First-principles data

With PET-MAD-S 1.6 (machine-learned potential), we obtain for rhombohedral HgZnSeTe in R3m, #160 (-2% biaxial strain in the (10-10) plane) a volume of 28.4 Å³ per atom.
Calculations on tetragonal BaAl$_2$ZrO$_6$ in P4/mmm, #123 with PET-OMat-S (machine-learned potential) yield a volume of 10.8 Å³ per atom.
Calculations on monoclinic Ga$_2$AlSb$_3$ in Pm, #6 (-1% uniaxial strain along [001]) with PET-OMat-S (machine-learned potential) yield an energy relative to the unstrained cell of 0.858 meV/atom and a uniaxial stress, positive in tension of -0.898 GPa.
Calculations on 3R-AgNiO2 in R-3m (-2.4% uniaxial strain along [11-20], other dimensions held) with PBE yield a net magnetic moment of 0.23 μB per atom.
With AM05, we obtain for tetragonal PbSi$_9$ in I$\bar{4}$, #82 (remark: doubtful: it includes the strain energy of another functional's geometry) a formation energy of 0.11 eV per atom.
With LDA, we obtain for rhombohedral NaYAsBr in R3m, #160 a volume of 25.3 Å³ per atom.
Calculations on cubic AlN (aluminium nitride) in Fm$\bar{3}$m, #225 (+3.6% shear strain between [001] and [110]) with PBEsol (remark: doubtful: differences from other cells or methods may come from unequal k-meshes, smearings or other settings) yield a static dielectric constant of 18.2. As measured, unstrained AlN (wurtzite, P63mc) has a static permittivity of 8.5 (300 K).
Calculations on monoclinic Li$_2$P$_3$ in C2/m, #12 with HSE06@PBE yield a computed smallest direct gap of 1.472 eV.